| crystal | symmetry | case | theory | remark | formation energy per atom [eV/atom] | observed |
|---|---|---|---|---|---|---|
| ThNiPb | F-43m | - | DFT (PBEsol) | - | -0.5 | - |
| ScPd$_{2}$AgGa$_{2}$ | P$\bar{3}$m1 | - | DFT (PBEsol) | - | -0.6 | - |
| WAlN2 | P3m1 | - | hybrid DFT (HSE06) | doubtful: it includes the strain energy of another functional's geometry | -0.7 | - |
| AgCuGa$_{2}$Te$_{2}$Se$_{2}$ | C2 | - | hybrid DFT (HSE06) | - | -0.5 | - |
| Fr$_{8}$Hg$_{2}$As$_{3}$P | Pm | - | DFT (PBEsol) | doubtful: the cell isn't fully relaxed | -0.4 | - |
| Pb$_{2}$SeTe | Pmn2$_{1}$ | - | DFT (r2SCAN) | - | -0.6 | - |
| CaHOAt | C2/m | - | hybrid DFT (HSE06) | - | -2.0 | - |
| wolframite-type magnesium molybdate | - | - | rSCAN | doubtful: it includes the strain energy of another functional's geometry | -2.6 | MgMoO4 (C2/m): formation enthalpy = -335.5 kcal/mol (298 K) |
| CaMgAuAl | C2/m | - | PET-MAD-S 1.6 (machine-learned potential) | - | -0.6 | - |
| In$_{3}$BN$_{4}$ | P6$_{3}$mc | - | hybrid DFT (HSE06) | - | 0.0 | - |
| TaSn$_{3}$S$_{2}$Se$_{6}$ | P2/m | ultrathin sheet, 1-layer | rVV10 | - | -0.3 | - |
| Ti4CuAl3 | R3m | - | hybrid DFT (HSE06) | doubtful: it includes the strain energy of another functional's geometry | -0.1 | - |
| Heusler YAg$_{2}$In | - | - | DFT (LDA) | doubtful: it includes the strain energy of another functional's geometry | -0.4 | - |
| Mg3Zn3Se5O | R32 | - | PBEsol+D3 | - | -0.9 | - |
| WMoSSe3 | P2/m | - | MACE-MPA-0+D3(BJ) (machine-learned potential) | - | -0.7 | - |
| RaCd$_{2}$P$_{2}$ | P$\bar{3}$m1 | - | PET-MAD-S 1.6 (machine-learned potential) | - | -0.6 | - |
| HfZrAu$_{10}$Ag$_{4}$ | Cmmm | - | vdW-DF-cx | doubtful: it includes the strain energy of another functional's geometry | -0.2 | - |
| RhAl$_{4}$Ge | I4$_{1}$/amd | - | DFT (r2SCAN) | - | -0.5 | - |
| MnFe$_{11}$Pt$_{4}$Pd$_{2}$Ni$_{2}$ | I4mm | - | DFT (PBEsol) | - | 0.0 | - |
| SrMgZn | P4/nmm | - | PBEsol+D3(BJ) | doubtful: it includes the strain energy of another functional's geometry | -0.1 | - |
| Hf$_{2}$Te$_{3}$ | R$\bar{3}$ | - | DFT (PBEsol) | - | -0.8 | - |
| SrMgAg | P4/nmm | - | DFT (PBEsol) | - | -0.2 | - |
| Ru$_{6}$Co$_{8}$CuAg | P1 | - | PET-OMat-S (machine-learned potential) | - | 0.2 | - |
| CoCu$_{2}$Al$_{4}$ | C2/m | - | hybrid DFT (HSE06) | doubtful: it includes the strain energy of another functional's geometry | 0.0 | - |
| Ga$_{8}$N$_{3}$As$_{4}$Sb | P3m1 | - | DFT (LDA) | doubtful: it includes the strain energy of another functional's geometry | -0.1 | - |
| MgHg2S3 | Imm2 | - | DFT (LDA) | - | -0.7 | - |
| Nb$_{2}$CSb | R$\bar{3}$m | - | r²SCAN+SOC | doubtful: it includes the strain energy of another functional's geometry | -0.5 | - |
| LaIr$_{2}$ | Fd$\bar{3}$m | - | MACE-MPA-0 (machine-learned potential) | - | -0.7 | - |
| ZrSiC$_{2}$ | P3m1 | - | DFT (PBEsol) | - | 0.0 | - |
| Ni3S2 | R32 | - | DFT (r2SCAN) | - | -0.5 | formation enthalpy = -216.3 kJ/mol (hexagonal, 298 K) |
| YInGaN$_{3}$ | P2$_{1}$ | - | DFT (r2SCAN) | - | -0.8 | - |
| distrontium stannate (Sr$_{2}$SnO$_{4}$) | P4$_{2}$/ncm | - | r²SCAN+rVV10 | - | -2.7 | - |